Calculated properties

rev-vdW-DF2 gives the N adatom on the Si-terminated ZrSi2(021) surface (b > a > c, N at 1.6 atoms nm⁻², global-minimum site) a distance from N to the nearest Zr of 2.26 Å.